Computed values

Ag₂O₁₀PTi₂V (Pna2₁) (species: O2) was studied in r2SCAN+rVV10, where its decomposition energy per O₂ released equals 2.13 eV per molecule and its mass loss as O₂ in the first decomposition step equals 2.3 %.